{"formula": "Ba4 Ca1 Sr1", "sg": "No. 10", "xc": "r2SCAN", "d(log moment)/d(log volume)": 0.40, "K [GPa]": 9.8}
{"formula": "Al3 Mn1 Ti2", "sg": "No. 194", "xc": "r2SCAN", "d(log moment)/d(log volume)": 1.31, "K [GPa]": 114}
{"formula": "Mn1 Ni5", "sg": "No. 65", "xc": "r2SCAN", "d(log moment)/d(log volume)": 0.57, "K [GPa]": 197}
{"formula": "ScCo3C", "sg": "Pm-3m", "xc": "r2SCAN", "d(log moment)/d(log volume)": 1.89, "K [GPa]": 180}
{"formula": "Ag1 Cu4 F8", "sg": "No. 12", "xc": "r2SCAN", "d(log moment)/d(log volume)": 0.02, "K [GPa]": 19.8}
{"formula": "TiTaMnCo", "sg": "P4mm", "xc": "r2SCAN", "d(log moment)/d(log volume)": 1.68, "K [GPa]": 203}
{"formula": "Al2 Ca6 N1", "sg": "No. 139", "xc": "r2SCAN", "d(log moment)/d(log volume)": 0.86, "K [GPa]": 35.2}
{"formula": "Au2 In2 Sc3", "sg": "No. 65", "xc": "r2SCAN", "d(log moment)/d(log volume)": 0.36, "K [GPa]": 83.4}